According to rev-vdW-DF2, the band of the twist of GeH2 bonded to two Si (mixed with the wag of GeH2 bonded to two Si; one mode per cell) at the reacting site before the step Cl* + H* → HCl(g) (with one atom from each of two neighbouring top atoms that aren't dimerised (GeH-Cl and GeH-H); each site atom also has an outer H) on otherwise H-covered Si(001)-2×1 (2.4 nm² cell) has a harmonic vibrational frequency of 553 cm^-1.
According to r2SCAN+rVV10, the band of the Mo-Cl stretch of Cl bonded to Mo (one mode per cell) at the reacting site after the step O-MoCl4* + H2O + H2O → O-MoCl3(OH)* + HCl + H2O (earlier: MoCl5 binds at O-H and loses Cl as HCl) on α-cristobalite SiO2(101) surface with 4.9 single silanol groups per nm² (simulation cell of 1.6 nm²) (remark: such values missed their lab check in r2SCAN+rVV10; the product may have lower forms; less sure, as it couples to atoms that were held) has a harmonic vibrational frequency of 415 cm^-1 and a harmonic vibrational frequency upon H-to-D isotopic substitution of 416 cm^-1.